Relaxed structures from a DFT study of Mo on Si's site near the interface of amorphous SiO2 on monolayer MoS2

They can include metastable forms and reference structures, such as a clean host or a free molecule. Learned potentials proposed many of the starting structures, and made any amorphous part.

A periodic cell (H8Mo17O86S32Si40, charge -2), relaxed in HSE06+D3(BJ):
183
Lattice="12.6898 0 0 0 10.9897 0 0 0 22.2049" pbc="T T T"
S 6.446 0.385 1.544
S 9.617 0.378 1.546
S 6.454 5.863 1.548
S 4.851 8.622 1.545
S 8.043 8.62 1.543
S 0.102 0.379 1.557
S 3.265 0.384 1.551
S 1.687 3.137 1.555
S 4.859 3.128 1.553
S 8.034 3.13 1.553
S 11.204 3.137 1.556
S 0.098 5.879 1.571
S 3.266 5.869 1.554
S 9.639 5.865 1.579
S 1.664 8.636 1.579
S 11.202 8.617 1.554
Mo 0.101 2.218 3.083
Mo 3.272 2.213 3.087
Mo 6.446 2.212 3.085
Mo 9.615 2.207 3.083
Mo 1.69 4.96 3.099
Mo 4.858 4.959 3.085
Mo 8.04 4.955 3.092
Mo 11.203 4.96 3.107
Mo 0.092 7.713 3.102
Mo 3.259 7.701 3.081
Mo 6.454 7.702 3.067
Mo 9.616 7.703 3.092
Mo 8.026 10.449 3.076
Mo 1.69 10.457 3.098
Mo 4.858 10.464 3.075
Mo 11.194 10.452 3.084
S 0.097 0.382 4.605
S 3.283 0.385 4.621
S 6.445 0.377 4.613
S 9.602 0.374 4.611
S 1.69 3.126 4.62
S 4.861 3.129 4.619
S 8.034 3.122 4.622
S 11.201 3.123 4.609
S 0.101 5.88 4.638
S 3.279 5.877 4.622
S 6.449 5.879 4.612
S 9.613 5.876 4.636
S 1.689 8.624 4.63
S 4.864 8.619 4.578
S 8.023 8.62 4.608
S 11.196 8.628 4.623
H 11.854 0.912 6.518
H 4.728 8.992 6.705
H 11.886 6.443 6.964
O 11.357 1.286 7.256
O 9.674 8.729 7.531
H 10.297 7.989 7.592
O 4.625 9.223 7.637
O 11.337 6.559 7.749
O 11.177 3.921 7.76
O 0.867 2.712 7.924
O 7.275 9.637 7.908
Si 11.929 2.532 8.078
Si 5.79 9.953 8.46
O 5.484 0.555 8.557
Si 8.537 8.923 8.636
Si 11.099 5.246 8.682
O 3.337 2.092 8.837
Si 1.789 2.287 9.197
O 9.627 5.366 9.326
O 8.123 7.516 9.338
Si 4.796 1.699 9.442
O 5.775 2.974 9.46
O 6.925 5.229 9.572
O 1.165 0.866 9.735
O 11.655 2.218 9.663
O 12.274 5.14 9.786
O 8.998 9.882 9.847
Si 8.278 6.039 9.922
O 5.796 9.375 9.969
Si 5.815 4.333 10.32
O 4.332 4.955 10.287
Si 12.384 0.997 10.437
O 1.566 3.414 10.357
O 11.441 10.681 10.388
O 1.958 5.988 10.467
O 4.103 7.476 10.624
Si 0.858 4.827 10.716
Si 9.901 10.638 10.907
O 4.635 1.305 10.999
Si 3.461 6.076 11.037
O 9.372 1.181 11.074
Si 4.812 8.815 11.093
O 3.652 9.908 11.363
O 8.352 5.942 11.539
O 6.119 4.171 11.909
O 0.004 1.356 11.986
Si 3.977 0.327 12.089
O 10.801 5.796 12.085
O 9.36 3.536 12.3
O 0.464 4.908 12.299
O 7.234 1.948 12.388
Si 8.856 1.999 12.37
O 5.702 8.591 12.432
O 9.811 9.924 12.364
Si 9.38 5.155 12.498
O 0.958 9.941 12.485
O 2.611 1.003 12.594
O 3.454 5.901 12.652
Si 1.091 0.533 12.85
O 0.019 7.486 12.797
Si 12.133 5.986 12.971
Si 6.323 3.087 13.081
O 5.026 10.957 13.268
Si 0.899 8.655 13.461
Si 5.988 9.693 13.594
O 7.518 10.158 13.623
O 9.329 1.133 13.666
O 4.922 2.574 13.701
O 2.411 8.097 13.681
Si 9.095 10.502 13.713
O 9.139 5.507 14.045
Si 3.023 6.637 14.025
O 0.758 0.762 14.393
O 7.163 3.645 14.354
O 11.69 5.795 14.516
O 1.867 5.837 14.838
O 0.278 9.191 14.859
O 4.329 6.764 14.972
O 5.592 9.062 15.007
O 9.745 9.86 15.013
Si 4.32 2.627 15.212
O 3.144 3.698 15.183
Si 10.212 5.911 15.198
Si 0.476 10.648 15.543
O 3.743 1.209 15.712
O 9.776 7.364 15.701
Si 2.108 4.669 15.937
Si 4.974 7.89 15.928
Si 7.061 3.377 15.954
O 5.491 3.094 16.235
O 11.901 0.197 16.325
Si 9.527 8.865 16.283
O 7.942 2.086 16.413
O 0.797 3.819 16.375
O 10.167 4.843 16.405
O 1.778 10.607 16.49
O 7.977 9.114 16.742
O 7.601 4.641 16.803
O 6.138 7.322 16.912
O 3.858 8.566 16.883
Si 2.858 0.707 16.975
O 2.774 5.266 17.281
O 10.444 9.114 17.527
Si 9.05 4.679 17.572
O 2.132 1.967 17.666
O 0.047 7.762 17.7
Si 11.503 0.669 17.821
O 9.902 0.867 17.803
Si 0.844 2.965 17.777
Si 6.975 8.423 17.801
Si 8.64 1.84 17.882
O 12.192 2.143 18.048
O 3.809 10.974 18.048
Si 4.185 9.411 18.239
O 9.182 3.287 18.373
O 5.819 9.415 18.406
O 9.222 5.868 18.593
H 7.043 0.511 18.771
Mo 11.912 8.676 18.808
O 7.535 1.317 18.936
Si 2.467 5.062 18.876
O 12.078 10.624 18.901
O 1.204 4.018 18.953
O 7.811 7.918 19.066
H 4.07 3.587 19.397
O 2.127 6.452 19.547
O 3.352 8.798 19.45
O 3.771 4.465 19.629
Si 9.085 7.078 19.656
O 10.501 7.805 19.836
Si 2.161 7.938 20.208
O 0.7 8.581 20.152
O 8.621 6.536 21.106
H 7.691 6.361 21.246
H 2.664 7.794 21.571

A periodic cell (H8Mo17O86S32Si40, charge -3, net moment 1 μB), relaxed in HSE06+D3(BJ):
183
Lattice="12.6898 0 0 0 10.9897 0 0 0 22.2049" pbc="T T T"
S 3.095 0.335 1.567
S 6.27 0.336 1.57
S 9.433 0.331 1.564
S 12.616 0.328 1.572
S 1.517 3.086 1.567
S 4.684 3.084 1.575
S 7.851 3.08 1.575
S 11.025 3.085 1.569
S 3.095 5.818 1.577
S 6.271 5.818 1.575
S 9.451 5.82 1.62
S 12.616 5.831 1.585
S 1.492 8.583 1.59
S 4.683 8.571 1.573
S 7.861 8.574 1.569
S 11.024 8.57 1.571
Mo 3.096 2.164 3.1
Mo 6.267 2.165 3.105
Mo 9.434 2.159 3.097
Mo 12.616 2.172 3.088
Mo 1.509 4.905 3.11
Mo 4.686 4.911 3.109
Mo 7.843 4.899 3.115
Mo 11.037 4.905 3.117
Mo 3.079 7.655 3.098
Mo 6.282 7.651 3.095
Mo 9.438 7.67 3.113
Mo 12.606 7.667 3.11
Mo 1.52 10.403 3.106
Mo 4.679 10.415 3.094
Mo 7.851 10.4 3.099
Mo 11.01 10.402 3.093
S 3.103 0.336 4.632
S 6.267 0.329 4.63
S 9.43 0.329 4.625
S 12.611 0.333 4.602
S 1.512 3.074 4.625
S 4.682 3.078 4.635
S 7.856 3.068 4.639
S 11.027 3.07 4.614
S 3.097 5.827 4.633
S 6.269 5.83 4.639
S 9.438 5.826 4.64
S 12.616 5.834 4.644
S 1.51 8.577 4.638
S 4.684 8.571 4.595
S 7.85 8.575 4.631
S 11.028 8.584 4.629
H 11.784 0.906 6.488
H 4.724 9.017 6.684
H 11.822 6.395 6.833
O 11.388 1.244 7.307
H 10.361 8.013 7.568
O 9.773 8.784 7.569
O 4.697 9.199 7.637
O 11.214 3.909 7.742
O 11.368 6.547 7.677
O 0.902 2.709 7.908
O 7.348 9.673 7.912
Si 11.965 2.521 8.063
Si 5.849 9.962 8.436
O 5.527 0.561 8.538
Si 11.143 5.253 8.629
Si 8.602 8.946 8.634
O 3.383 2.103 8.823
Si 1.832 2.298 9.172
O 9.679 5.371 9.303
O 8.171 7.525 9.302
Si 4.843 1.707 9.418
O 5.823 2.982 9.446
O 6.973 5.237 9.547
O 1.218 0.881 9.736
O 11.707 2.238 9.663
O 12.325 5.174 9.737
Si 8.328 6.049 9.883
O 9.038 9.877 9.881
O 5.853 9.392 9.954
O 1.615 3.439 10.323
Si 5.864 4.343 10.299
O 4.381 4.966 10.271
Si 12.435 1.015 10.429
O 2.013 6.013 10.434
O 11.493 10.697 10.391
O 4.168 7.486 10.626
Si 0.906 4.853 10.666
Si 9.955 10.652 10.912
O 4.688 1.316 10.98
Si 3.51 6.088 11.018
O 9.423 1.196 11.072
Si 4.876 8.831 11.079
O 3.71 9.918 11.357
O 8.396 5.959 11.503
O 6.169 4.186 11.891
O 0.058 1.375 11.98
O 10.849 5.822 12.04
Si 4.034 0.342 12.074
O 9.412 3.559 12.282
O 0.512 4.936 12.252
O 7.286 1.97 12.379
Si 8.908 2.022 12.361
O 5.77 8.615 12.418
O 9.878 9.952 12.377
Si 9.429 5.183 12.461
O 1.023 9.961 12.466
O 2.67 1.021 12.582
O 3.487 5.9 12.633
Si 1.15 0.552 12.835
O 0.071 7.514 12.753
Si 12.183 6.013 12.92
Si 6.376 3.111 13.07
O 5.084 10.979 13.255
Si 0.954 8.671 13.434
Si 6.046 9.715 13.584
O 7.575 10.186 13.621
O 9.38 1.165 13.664
O 4.977 2.602 13.699
O 2.459 8.101 13.661
Si 9.151 10.533 13.718
O 9.192 5.554 14.004
Si 3.074 6.643 14.009
O 7.226 3.672 14.335
O 0.816 0.776 14.379
O 11.748 5.823 14.466
O 1.929 5.852 14.845
O 0.329 9.205 14.831
O 4.393 6.774 14.935
O 5.642 9.077 14.991
O 9.797 9.894 15.019
Si 4.388 2.651 15.219
O 3.21 3.72 15.199
Si 10.274 5.938 15.155
Si 0.547 10.656 15.526
O 3.821 1.229 15.716
O 9.849 7.389 15.674
Si 7.131 3.408 15.94
Si 5.033 7.893 15.905
Si 2.175 4.692 15.954
O 5.565 3.127 16.222
O 11.982 0.204 16.323
O 10.239 4.843 16.335
Si 9.576 8.88 16.277
O 8.008 2.115 16.398
O 0.865 3.84 16.386
O 1.864 10.598 16.446
O 8.019 9.113 16.716
O 7.683 4.674 16.775
O 6.199 7.317 16.878
O 3.912 8.552 16.862
Si 2.926 0.705 16.966
O 2.833 5.299 17.297
Si 9.142 4.706 17.528
O 10.482 9.132 17.525
O 2.164 1.944 17.644
O 0.095 7.791 17.69
Si 11.564 0.687 17.812
O 9.965 0.889 17.768
Si 0.908 2.969 17.781
Si 7.032 8.409 17.786
Si 8.713 1.874 17.866
O 12.243 2.164 18.042
O 3.865 10.954 18.034
Si 4.233 9.389 18.227
O 9.274 3.321 18.337
O 5.866 9.385 18.395
O 9.368 5.921 18.502
H 7.109 0.572 18.792
Mo 11.956 8.694 18.807
O 7.625 1.366 18.936
Si 2.526 5.075 18.889
O 12.127 10.643 18.896
O 1.273 4.017 18.958
O 7.89 7.909 19.028
O 3.387 8.769 19.422
O 3.873 4.429 19.508
O 2.133 6.441 19.591
Si 9.153 7.066 19.631
O 10.555 7.826 19.847
O 0.741 8.597 20.149
Si 2.194 7.946 20.223
H 3.977 4.385 20.458
O 8.557 6.436 20.976
H 2.706 7.835 21.584
H 9.107 6.213 21.736

A periodic cell (H8Mo16O86S32Si41), relaxed in r2SCAN+rVV10:
183
Lattice="12.6898 0 0 0 10.9897 0 0 0 22.2049" pbc="T T T"
S 0.79 0.196 1.513
S 3.945 0.2 1.517
S 7.114 0.198 1.494
S 10.302 0.191 1.487
S 5.534 2.946 1.507
S 8.713 2.939 1.492
S 11.892 2.945 1.496
S 2.369 2.95 1.512
S 0.791 5.698 1.51
S 3.948 5.696 1.516
S 7.115 5.678 1.503
S 10.307 5.685 1.494
S 5.529 8.441 1.506
S 8.713 8.441 1.483
S 11.896 8.437 1.499
S 2.378 8.458 1.552
Mo 10.299 2.024 3.048
Mo 8.717 4.77 3.048
Mo 7.132 7.52 3.042
Mo 10.296 7.521 3.043
Mo 8.706 10.265 3.039
Mo 0.783 2.03 3.063
Mo 3.955 2.032 3.068
Mo 7.128 2.028 3.055
Mo 2.368 4.777 3.075
Mo 5.537 4.773 3.067
Mo 11.886 4.779 3.055
Mo 0.783 7.526 3.074
Mo 3.956 7.521 3.08
Mo 2.369 10.282 3.09
Mo 5.538 10.276 3.064
Mo 11.884 10.27 3.056
S 0.767 0.205 4.63
S 3.962 0.21 4.633
S 7.133 0.197 4.611
S 10.279 0.183 4.587
S 2.366 2.943 4.627
S 5.547 2.942 4.622
S 8.719 2.94 4.61
S 11.881 2.95 4.598
S 0.772 5.691 4.628
S 3.957 5.687 4.633
S 7.136 5.691 4.608
S 10.293 5.692 4.604
S 2.367 8.442 4.642
S 5.56 8.434 4.607
S 8.708 8.434 4.594
S 11.872 8.438 4.616
H 4.634 8.749 6.879
O 11.177 1.38 7.099
H 11.877 6.708 7.306
O 4.437 9.499 7.448
H 10.831 0.557 7.457
H 10.164 8.221 7.62
O 9.613 9.024 7.618
O 11.008 3.962 7.688
O 11.074 6.636 7.833
O 0.675 2.719 7.912
O 7.077 9.685 7.881
Si 11.733 2.561 8.042
Si 5.591 10.012 8.453
Si 8.357 9.021 8.63
O 5.314 0.595 8.704
Si 10.871 5.246 8.673
O 3.14 2.099 8.843
Si 1.586 2.283 9.195
O 8.024 7.535 9.178
O 9.378 5.296 9.28
Si 4.586 1.772 9.519
O 5.559 3.054 9.488
O 6.667 5.341 9.535
O 11.437 2.218 9.619
O 0.949 0.862 9.737
O 12.04 5.093 9.779
Si 8.069 6.081 9.844
O 5.55 9.264 9.888
O 8.68 9.943 9.914
Si 5.584 4.434 10.32
O 4.095 5.045 10.281
O 11.186 10.709 10.334
Si 12.164 1.009 10.427
O 1.355 3.397 10.369
O 1.693 5.993 10.468
Si 0.627 4.801 10.716
O 3.745 7.566 10.7
Si 9.66 10.702 10.908
O 9.153 1.255 11.057
O 4.377 1.473 11.098
Si 3.186 6.118 11.062
Si 4.552 8.881 11.082
O 3.46 10.053 11.316
O 8.15 6.05 11.466
O 5.909 4.303 11.913
O 12.437 1.363 11.985
O 10.602 5.9 12.03
Si 3.73 0.432 12.144
O 9.161 3.628 12.219
Si 8.637 2.102 12.336
O 0.226 4.881 12.301
O 7.015 2.066 12.382
Si 9.175 5.247 12.414
O 5.458 8.678 12.419
O 9.596 10.011 12.377
O 0.752 9.971 12.524
O 2.348 1.053 12.7
O 3.183 5.893 12.677
O 12.572 7.497 12.767
Si 0.819 0.566 12.901
Si 11.938 6.021 12.928
Si 6.116 3.214 13.085
O 4.765 0.031 13.328
Si 0.711 8.672 13.484
Si 5.739 9.755 13.605
O 7.274 10.241 13.634
O 9.095 1.245 13.654
O 4.732 2.659 13.716
O 2.228 8.13 13.744
Si 8.844 10.621 13.686
O 8.92 5.562 13.972
Si 2.801 6.641 14.059
O 0.379 0.769 14.436
O 6.948 3.799 14.36
O 11.483 5.853 14.478
O 1.633 5.86 14.893
O 0.04 9.17 14.886
O 4.134 6.738 14.986
O 5.383 9.069 15.015
O 9.501 9.975 15
O 2.802 3.62 15.114
Si 9.994 5.946 15.117
Si 4.114 2.714 15.218
O 9.513 7.413 15.601
Si 0.258 10.621 15.589
O 3.671 1.264 15.78
Si 1.846 4.623 15.925
Si 4.773 7.882 15.926
Si 6.809 3.598 15.969
Si 9.193 8.883 16.131
O 5.22 3.366 16.225
O 0.515 3.823 16.43
O 9.971 4.916 16.356
O 1.664 10.591 16.383
O 7.636 2.279 16.461
O 11.765 0.08 16.555
O 7.416 4.843 16.831
O 7.737 9.185 16.776
Si 2.694 0.71 16.946
O 5.955 7.344 16.923
O 3.643 8.526 16.899
O 2.612 5.131 17.264
O 11.445 8.491 17.547
O 10.095 9.104 17.479
O 1.879 1.92 17.629
Si 8.892 4.849 17.565
O 9.617 1.008 17.683
Si 0.618 2.931 17.811
Si 6.744 8.445 17.847
Si 11.181 0.711 17.917
Si 8.393 2.029 17.891
O 3.586 10.958 18.066
O 11.976 2.108 18.187
Si 3.93 9.39 18.249
O 8.992 3.462 18.388
O 9.225 6.088 18.528
O 5.555 9.363 18.496
Si 2.179 5.104 18.836
H 6.829 0.726 18.871
O 7.357 1.516 19.02
O 1.024 3.959 18.998
O 7.648 7.988 19.096
Si 11.494 9.023 19.137
O 11.373 10.652 19.149
O 1.574 6.54 19.197
O 2.995 8.795 19.424
Si 8.998 7.25 19.64
O 0.277 8.707 19.698
H 3.903 4.009 19.774
O 3.448 4.853 19.806
O 10.301 8.204 19.892
Si 1.694 7.957 19.953
O 8.719 6.62 21.099
H 7.913 6.121 21.253
H 1.863 7.756 21.384

A periodic cell (H16Mo33O172S64Si81, charge +1, net moment 1 μB), relaxed in HSE06+D3(BJ):
366
Lattice="12.6898 10.9897 0 -12.6898 10.9897 0 0 0 22.2049" pbc="T T T"
S 8.725 8.311 1.446
S -11.887 11.066 1.44
S -8.713 11.065 1.447
S 10.313 11.06 1.44
S 0.806 16.543 1.445
S 3.976 16.542 1.448
S -0.778 19.299 1.439
S 2.391 19.3 1.437
S -0.785 2.827 1.452
S 2.388 2.831 1.46
S -5.541 5.556 1.467
S -2.362 5.566 1.474
S 0.803 5.573 1.477
S 3.969 5.561 1.48
S -7.12 8.312 1.451
S -3.947 8.32 1.474
S -0.793 8.305 1.49
S 2.395 8.306 1.518
S 5.552 8.305 1.473
S -2.368 11.048 1.471
S -5.539 11.06 1.463
S 0.798 11.051 1.48
S 3.965 11.054 1.468
S 7.135 11.058 1.455
S -7.128 13.807 1.467
S -3.955 13.795 1.465
S -0.783 13.795 1.459
S 2.386 13.799 1.458
S 5.561 13.802 1.457
S 8.733 13.807 1.455
S -5.558 16.537 1.481
S -2.366 16.535 1.452
Mo 0.802 1.902 2.985
Mo -3.951 4.641 3
Mo -0.784 4.649 3.004
Mo 2.385 4.647 3.015
Mo -5.537 7.393 2.993
Mo -2.377 7.392 3.018
Mo 0.794 7.392 3.028
Mo 3.98 7.383 3.023
Mo 7.154 7.392 2.994
Mo -10.303 10.144 2.976
Mo -7.134 10.146 2.99
Mo -3.962 10.139 3.007
Mo -0.787 10.139 3.019
Mo 5.557 10.146 3.003
Mo 8.73 10.137 2.98
Mo 2.387 10.151 3.023
Mo -8.719 12.89 2.993
Mo -5.543 12.888 3.005
Mo -2.37 12.885 3.004
Mo 0.803 12.889 3.003
Mo 3.975 12.891 2.995
Mo 7.149 12.888 2.994
Mo 10.319 12.887 2.986
Mo -7.138 15.629 3.014
Mo -3.951 15.628 2.997
Mo -0.781 15.637 2.986
Mo 2.39 15.634 2.989
Mo 5.558 15.633 2.994
Mo -2.374 18.377 2.971
Mo 0.807 18.379 2.975
Mo 3.973 18.378 2.975
Mo -0.785 21.135 2.973
S -0.782 2.813 4.515
S 2.382 2.804 4.537
S -5.543 5.559 4.531
S -2.376 5.552 4.544
S -7.133 8.303 4.509
S -3.97 8.307 4.545
S 5.579 8.306 4.53
S 8.743 8.306 4.519
S 10.315 11.045 4.505
S -11.891 11.055 4.516
S -8.727 11.06 4.519
S -5.554 11.056 4.54
S -2.385 11.053 4.537
S 3.978 11.076 4.541
S 7.154 11.057 4.53
S -7.135 13.793 4.544
S -3.952 13.802 4.542
S -0.78 13.82 4.521
S 2.392 13.81 4.535
S 5.563 13.805 4.533
S 8.739 13.796 4.534
S -5.534 16.549 4.537
S -2.366 16.556 4.521
S 0.803 16.557 4.523
S 3.972 16.555 4.524
S -0.784 19.298 4.504
S 2.387 19.3 4.51
S 0.793 5.555 4.558
S 3.973 5.552 4.559
S -0.795 8.309 4.562
S 2.39 8.313 4.56
S 0.798 11.068 4.556
H -7.828 8.851 6.721
H 4.948 8.903 6.715
O -1.589 1.4 7.072
O -1.494 12.38 7.071
H -0.844 6.706 7.265
O -8.124 9.545 7.316
O 4.67 9.633 7.274
H -0.797 17.7 7.296
H -1.897 11.583 7.418
H 10.783 11.554 7.416
O -1.721 3.965 7.693
H -2.511 8.293 7.705
O -3.052 9.097 7.726
O -1.679 14.959 7.678
H -2.46 19.286 7.723
O -1.643 6.639 7.792
O 9.693 9.104 7.76
O -1.612 17.63 7.798
O 0.615 2.709 7.91
O 0.667 13.724 7.926
Si -1.015 2.554 8.034
O -5.556 9.801 7.983
O 7.222 9.872 8.034
Si -0.963 13.554 8.032
Si -7.089 10.063 8.436
Si 5.671 10.116 8.438
Si -1.829 16.25 8.646
Si -1.855 5.266 8.651
Si -4.311 9.083 8.734
O -7.433 11.617 8.709
O 5.318 11.66 8.739
Si 8.423 9.057 8.754
O -9.606 13.118 8.859
O 3.118 13.124 8.905
O 7.997 7.54 9.117
Si 1.53 2.313 9.199
O -3.349 5.335 9.247
O -4.679 7.586 9.218
Si 1.56 13.309 9.225
O -3.327 16.304 9.234
O -7.198 14.096 9.443
O -6.057 5.409 9.547
Si -8.149 12.804 9.51
O 5.518 14.129 9.498
O -6.035 16.34 9.486
O -1.316 2.191 9.604
Si 4.58 12.827 9.551
O -1.286 13.205 9.599
O 0.913 0.894 9.757
O -0.697 5.131 9.769
Si -4.64 6.118 9.846
O -7.236 9.26 9.828
O 5.482 9.267 9.795
O 0.925 11.889 9.761
O -0.684 16.118 9.776
Si -4.638 17.081 9.794
O -3.994 9.934 10.066
O 4.086 5.142 10.243
O 8.755 9.768 10.164
Si -7.14 15.471 10.276
Si 5.56 15.496 10.345
O 4.08 16.12 10.339
O 1.29 3.442 10.354
O 1.665 6.028 10.425
O -1.51 10.745 10.434
O 11.198 10.711 10.446
O 1.304 14.432 10.384
Si -0.555 1.038 10.452
Si -0.545 12.041 10.453
O 1.663 17.019 10.475
Si 0.585 4.858 10.701
O 3.676 7.644 10.72
Si 0.586 15.841 10.723
O 3.67 18.625 10.797
Si 3.148 6.177 11.032
Si 4.531 8.941 11.033
Si -3.021 10.733 11.035
Si -8.172 8.944 11.08
Si 9.703 10.656 11.079
O -8.311 12.528 11.097
O 4.425 12.528 11.134
Si 3.135 17.162 11.108
O 9.116 12.175 11.165
O -3.545 12.272 11.16
O -9.238 10.132 11.323
O 3.478 10.136 11.293
O -4.567 17.047 11.414
O -4.545 6.038 11.461
O -6.825 15.324 11.867
O 5.898 15.335 11.931
O -0.258 1.447 11.993
O -2.108 5.944 12.026
O -0.241 12.44 11.995
O -2.132 16.965 12.019
Si -8.96 11.495 12.144
O -3.515 3.623 12.206
Si 3.754 11.478 12.15
O 0.206 4.98 12.288
O 5.488 8.761 12.335
O -3.541 14.67 12.29
O 0.175 15.966 12.304
Si -3.513 5.244 12.399
O -7.215 8.784 12.383
O -5.69 13.123 12.438
Si -4.068 13.142 12.418
O 7.003 13.106 12.444
Si 8.623 13.104 12.395
Si -3.549 16.296 12.402
O -3.048 10.077 12.521
O 0.749 10.055 12.515
O 0.75 21.048 12.544
O 3.133 5.93 12.643
O 9.735 10.056 12.593
O -10.339 12.126 12.688
O 2.371 12.108 12.68
O 3.09 16.919 12.72
O -0.155 7.592 12.767
O -0.167 18.588 12.771
Si -0.78 6.111 12.92
Si -11.863 11.646 12.89
Si 0.843 11.637 12.884
Si -0.803 17.111 12.914
Si -6.621 14.28 13.07
Si 6.094 14.261 13.111
O 4.768 11.049 13.345
O -7.935 11.095 13.336
Si 0.71 8.752 13.463
Si 5.789 9.805 13.537
O 7.307 10.324 13.546
Si 0.683 19.745 13.488
Si -6.94 9.841 13.582
O -5.419 10.337 13.63
O 2.225 8.198 13.676
O -3.618 12.303 13.748
O 9.085 12.301 13.749
O -8.014 13.767 13.726
Si -3.853 10.686 13.798
Si 8.854 10.687 13.807
O 4.693 13.764 13.762
O 2.183 19.182 13.759
O -3.828 16.687 13.942
O -3.776 5.534 13.955
Si 2.791 6.717 14.009
Si 2.755 17.701 14.089
O -5.805 14.899 14.339
O 0.412 0.874 14.431
O 0.448 11.846 14.427
O 6.93 14.83 14.389
O -1.245 5.969 14.469
O -1.269 16.975 14.464
O 1.628 5.992 14.896
O 4.149 6.811 14.898
O 5.559 9.054 14.938
O 0.099 9.258 14.889
O 0.033 20.265 14.898
O -7.265 9.131 14.989
O 1.603 16.969 14.988
O 4.117 17.812 14.968
Si -2.743 6.01 15.094
Si -2.76 17.039 15.094
O -3.295 10.045 15.154
O 9.331 10.08 15.218
Si -8.598 13.82 15.237
O 2.858 3.832 15.264
Si 4.115 13.822 15.276
O 2.894 14.844 15.319
O -3.333 7.442 15.545
Si 0.303 10.715 15.571
Si 0.283 21.718 15.567
O -3.257 18.47 15.663
Si 4.82 7.938 15.829
O -9.087 12.374 15.758
O 3.59 12.386 15.773
Si -7.902 7.96 15.887
Si -5.9 14.627 15.93
Si 1.848 4.834 16.002
Si 6.831 14.602 15.986
Si 1.838 15.785 16.066
O -2.714 4.986 16.341
Si -3.42 8.881 16.257
Si 9.192 8.922 16.313
O 5.264 14.347 16.297
O -7.462 14.375 16.256
O -2.753 15.957 16.292
O -11.038 10.7 16.415
O 1.66 10.703 16.439
O -5.055 13.309 16.377
O 0.556 3.961 16.48
O -0.896 11.182 16.5
O 11.78 11.185 16.528
O 7.673 13.287 16.47
O 0.552 14.893 16.528
O 3.683 8.677 16.708
O -5.265 4.856 16.843
O -9.046 8.624 16.834
O -5.302 15.859 16.805
O 5.912 7.349 16.895
O -6.755 7.403 16.902
Si -10.001 11.808 16.956
Si 2.697 11.806 16.981
O -4.817 9.127 17.072
O 7.804 9.103 17.128
O -2.167 8.91 17.252
O 2.473 5.467 17.361
O 10.392 9.054 17.421
O 2.449 16.409 17.445
Si -3.785 4.881 17.546
Si -3.822 15.822 17.492
O -3.062 12.049 17.57
O 1.89 2.012 17.681
O 9.65 12.039 17.738
O 1.911 12.993 17.743
Si 0.669 3.069 17.843
Si -4.307 13.027 17.798
Si -5.986 8.403 17.941
Si -1.507 11.78 17.856
Si 11.231 11.876 17.859
Si 8.413 13.065 17.903
Si 0.631 13.983 17.891
Si 6.63 8.342 17.968
O -9.074 11.042 18.035
O 3.665 11.035 18.015
Si 3.846 9.431 18.131
O -0.693 2.265 18.163
Si -8.792 9.462 18.192
O -0.704 13.148 18.213
O 0.28 19.329 18.208
O -3.704 14.448 18.317
O -3.65 3.497 18.371
O -3.501 6.115 18.511
O -7.2 9.343 18.545
O -3.513 17.05 18.477
O 5.421 9.251 18.576
O -0.026 8.466 18.706
Si -1.532 9.059 18.725
H -5.881 11.723 18.757
H 6.718 11.896 18.813
O -5.333 12.491 18.92
Si 2.159 5.265 18.954
O -1.411 10.66 19.029
O 7.391 12.54 19.034
Si 2.143 16.146 19.023
Mo -1.321 19.964 18.957
O 1.059 4.059 19.055
O 2.703 8.852 19.098
O 11.52 10.799 19.106
O 0.98 15.011 19.103
O -5.258 7.803 19.245
O 7.385 7.722 19.266
O -9.898 8.88 19.265
Si 1.398 19.083 19.408
H 4.045 4.186 19.488
O 1.541 6.585 19.608
Si 1.303 8.179 19.597
Si -3.793 7.212 19.66
O -2.575 8.288 19.707
H 3.895 14.928 19.714
O 1.613 17.532 19.688
Si -3.923 17.999 19.698
O 3.517 4.934 19.763
O 3.464 15.769 19.859
O -2.606 19.036 19.857
O 0.319 19.73 20.515
O 0.935 8.768 21.044
O -3.868 6.562 21.123
O -4.015 17.257 21.098
H -4.665 6.114 21.412
H -4.838 17.026 21.54
H 0.291 19.635 21.479
H 1.592 8.693 21.744
